Computed values

## ordered PdTe₁.₅Se₀.₅ (space group P2₁, no. 4), neutral V_Pd (next to 1 Se and 5 Te), 24-atom cell, from the pure elements
PET-OMat-S (machine-learned potential) results
remark: doubtful: it includes the strain energy of another functional's geometry
E_form: 0.86 eV

## MgLaScIn intermetallic (space group F-43m, no. 216), neutral V_Mg, 32-atom cell, from the pure elements
HSE06 results
remark: doubtful: it includes the strain energy of another functional's geometry
E_form: 0.76 eV

## Y₂CSe (space group P6₃/mmc, no. 194), neutral V_C, 32-atom cell, from the pure elements
PET-OMat-S (machine-learned potential) results
E_form: 1.26 eV

## Ca2Pt4Zn3Ga (space group P-4m2), neutral Pt vacancy (site 2 of 3), 30-atom cell, from the pure elements
MS0 results
remark: doubtful: it includes the strain energy of another functional's geometry
E_form: 1.69 eV

## Sb₆S₄Se₂Te₃, neutral V_Sb (site 5 of 6) in a sheet, 30-atom cell, from the pure elements
r2SCAN results
remark: doubtful: it includes the strain energy of another functional's geometry
E_form: 1.58 eV

## ordered Si₀.₅Ge₀.₅ (space group Imm2, no. 44), neutral V_Si (site 5 of 5), 32-atom cell, Ge-rich
r2SCAN results
E_form: 3.20 eV

## copper tin antimonide (CuSnSb) (space group P3m1, no. 156), neutral V_Sn, 27-atom cell, from the pure elements
r²SCAN+SOC results
remark: doubtful: it includes the strain energy of another functional's geometry
E_form: 0.73 eV

## B27 YCu, neutral V_Cu, 32-atom cell, Cu-rich
PET-OMat-S (machine-learned potential) results
E_form: 1.03 eV

## K3NaP2O6F2 (space group P-3m1), neutral P interstitial, 42-atom cell, from the pure elements
r²SCAN+D3(BJ) results
E_form: 4.74 eV

## HfZrCN (space group P3m1, no. 156), neutral V_Hf (next to 3 C and 3 N), 32-atom cell, from the pure elements
PET-MAD-S 1.6 (machine-learned potential) results
E_form: 6.44 eV

## thallium chromium sulfide (TlCr₅S₈) (space group C2/m, no. 12), neutral V_S (site 2 of 4), 28-atom cell, from the pure elements
r²SCAN+rVV10 results
remark: not the ground state; doubtful: it includes the strain energy of another functional's geometry
E_form: 3.90 eV

## magnesium aluminum bismuth oxide (Mg₂AlBiO₆) (space group R3, no. 146), neutral V_O (site 2 of 2), 40-atom cell, from the pure elements
PBEsol results
E_form: 1.83 eV